Formula, Symmetry, Functional, Formation enthalpy [eV/atom]
Ta6Cd3Ag, Amm2, WC, 0.14